Computed values

At the HSE06 level, Mg substituting for Si in 4H-silicon carbide (4H polytype, charge -1, spin 1/2, on the quasi-cubic site of Si, about Cs symmetry, nucleus: Si with 4 C at 1.86 to 1.89 Å, 1.86 Å from the atom with the most spin) (remark: the isotropic part lacks core polarization) shows a Si-29 contact hyperfine constant of 26.6 MHz and a ²⁹Si dipolar hyperfine coupling T (A∥ = a_iso + 2T) of 0.42 MHz.
According to DD-PBE0 on HSE06 geometries, P on Si's site next to interstitial O in α-quartz SiO2 (P3221) (charge 0, spin 1/2, about C2 symmetry, nucleus: Si with 4 O at 1.61 to 1.62 Å, 3.2 Å from the atom with the most spin, mean of 2 alike) (remark: the isotropic part lacks core polarization) has a Si-29 contact hyperfine constant of 4.73 MHz and a ²⁹Si dipolar hyperfine coupling T (A∥ = a_iso + 2T) of -0.42 MHz.